Task: estimate the revPBE result for zinc-blende GaP in F-43m.
Answer: theoretical electronic band gap 1.65 eV
When it is measured, the band gap is 2.26 eV (cubic, 300 K).